Ni2AgCu3Al2 (space group R3m) was studied in PBEsol, where its theoretical band gap equals 0.00 eV.
Within MN15, CaTa2O6 (space group P4/mmm) is found to have a theoretical smallest direct gap of 5.958 eV.
VWMoMn (space group P4_2/mmc) (under uniaxial strain of +0.5% in the [001] direction) was studied in r2SCAN, where its volume equals 13.9 Å³ per atom.
Cu9Hg2Ge (space group P4/mmm) was studied in PBEsol (remark: without LO-TO splitting), where its highest zone-center phonon equals 221 cm⁻¹.
Within PET-OMat-S (machine-learned potential), LaAlWO6 (space group P312) is found to have a lowest optical phonon at the zone centre (negative if imaginary) of 105.1 cm⁻¹.
Within r2SCAN, SrScAgTe3 (space group C2/m) is found to have an electron effective mass of 0.47 electron masses.
Within MACE-MPA-0 (machine-learned potential), ScAu2Sn (space group R-3m) is found to have a bulk modulus of 92 GPa.
NaIn3As2S2 (space group P-4m2) was studied in PBEsol (remark: without LO-TO splitting), where its highest zone-center phonon equals 285 cm⁻¹.